First-principles data

| formula | space group | case | functional | remark | result |
|---|---|---|---|---|---|
| AlN(10-10), with one NH2 on each top Al and one H on each top N | - | Si atom (bonded to 4 Cl, and to 2 N of the surface) of intact adsorbed SiCl4, coverage 1.08 per nm² | PBEsol ΔSCF on r2SCAN+rVV10 geometries | not checked against measurements | silicon 2p3/2 core-electron binding energy shift (ΔCEBE) from Si bonded to 4 Cl in gaseous SiCl₄ -3.51 eV |
| rutile tin(IV) oxide | - | Os incorporated on the Sn sublattice, charge +1, spin 3/2, about D2h symmetry, nucleus: Sn with 6 O at 2.05 to 2.11 Å, 3.21 Å from the atom with the most spin, mean of 2 alike | PBEsol on HSE06 geometries | the isotropic part lacks core polarization | Fermi contact term of the ¹¹⁹Sn hyperfine interaction -308 MHz; A_dip(¹¹⁹Sn) (A∥ = A_iso + 2A_dip) -7.00 MHz |
| PdCl₂ bulk phase | Pnnm | etch reaction PdCl2(s) + HBr(g) → PdClBr(g) + HCl(g) | r2SCAN+rVV10 | another spin state is close in energy | overall energy of reaction per atom etched 2.66 eV |
| pristine Co(0001) | - | surface Co atom (bonded to 9 Co, and to C of the adsorbate; 0.2 Å above the adsorbate-free surface's top heavy atom; one of 3 alike) beside intact adsorbed tricarbonyl(1,3-cyclohexadiene)ruthenium, 1.19 nm⁻² coverage | RPBE ΔSCF on r2SCAN+rVV10 geometries | its lab check passed, but had no case like this; its calibration, in a metal, may not carry over; about the mean of a spin-split line | Co 2p3/2 core-level binding energy relative to E_F (calibrated against one experimental peak) 778.22 eV |
| Mo atom dissolved interstitially in amorphous SrTiO₃ | - | q = +6, ensemble mean over amorphous models, lowest-energy site in each | DFT-r2SCAN | this method missed its lab check; a learned potential made the glass | nearest-neighbor distance of Mo 1.77 Å |
| hydroxylated α-Al2O3(1-102), with 4.1 terminal OH and 4.1 bridging OH per nm², after adsorbing 1.6 HF per nm² | - | 1.22 nm² cell | r2SCAN+rVV10 | the starting surface has a lower form | Q_Bader (mean) of added H bound to 1 O 0.66 e; average H–O distance for added H with 1 bonded O neighbours 1.006 Å |
| bcc-Mo Σ17(530)[001] STGB (solute: Sn) | - | segregant areal density 1.15 nm^-2 | DFT-r2SCAN | this method missed its lab check | most negative segregation energy among the sites, from the most stable site in bulk Mo (negative = attractive) -0.76 eV |
| monoclinic gallium sesquioxide | - | Fe incorporated on the Ga sublattice complexed with Al incorporated on the Ga sublattice, charge 0, spin 5/2, on the Ga site with 6 O at a mean 2.00 Å and the Ga site with 6 O at a mean 2.00 Å, about C1 symmetry, nucleus: Ga with 4 O at 1.83 to 1.86 Å, 3.3 Å from the atom with the most spin | DFT-HSE06 | - | e²qQ/h for ⁶⁹Ga 14.6 MHz; electric field gradient asymmetry parameter 0.55; Voronoi atomic spin population ρ 0.005 electrons; integrated s spin density inside the atomic PAW sphere 0.001 electrons; spin-up minus spin-down p occupation in the atom's PAW sphere 0.003 electrons; integrated d spin density inside the atomic PAW sphere 0.002 electrons |
| the reaction CH3CH(CH3)OH* → CH3C(CH3)OH* + H* on Ru(0001) precovered with 1.3 dmbd per nm² | - | 1.59 nm² cell, dmbd: 2,3-dimethylbutadiene | harmonic transition-state theory on rev-vdW-DF2 | this method missed its lab check on clean surfaces' barriers; any barrier to entering the layer is left out; may be too fast, as any rise to the separated fragments isn't counted | common logarithm of the reaction probability per surface collision from the gas phase at 300 °C, layer blocking not included -3.5 |
| gaseous SiMe2(NH2)2 | - | name: diaminodimethylsilane | G0W0@ωB97X-D3(BJ)//ωB97X-D3(BJ) | not checked against measurements | binding energy of occupied level 11 counted down from the HOMO, degenerate levels counted once 21.9 eV; binding energy of occupied level 12 counted down from the HOMO, degenerate levels counted once 22.5 eV; binding energy of occupied level 13 counted down from the HOMO, degenerate levels counted once 26.2 eV; binding energy of occupied level 14 counted down from the HOMO, degenerate levels counted once 26.7 eV |
| bare Cu(111) surface | - | reaction NH3 → NH2* + H* (dissociative adsorption), in-plane supercell area 0.88 nm² | transition-state theory on RPBE//r2SCAN+rVV10 | r2SCAN+rVV10 missed its lab check on barriers | log10(rate/s⁻¹) per free site from the gas at 1 Torr, 100 °C -16.9; log10(rate/s⁻¹) per free site from the gas at 1 Torr, 200 °C -12.7; log10(rate/s⁻¹) per free site from the gas at 1 Torr, 300 °C -10.0; log10(rate/s⁻¹) per free site from the gas at 1 Torr, 400 °C -8.1; log k (base 10, s⁻¹) referenced to the adsorbed state, T = 100 °C -8.8 |
| Σ3 [11̄0]-axis symmetric tilt grain boundary with (111) boundary plane in fcc Au | - | loaded normal to the GB at 0 K, lateral dimensions fixed, 12-site bicrystal, minimum width 2.9 Å, GB spacing 14 Å, 450 eV cutoff, strain relative to the clean bicrystal length, tension positive | DFT-r2SCAN | not fully relaxed; a rearranged structure's, as it has already given way in part | normal stress under 21% tensile strain 8.1 GPa |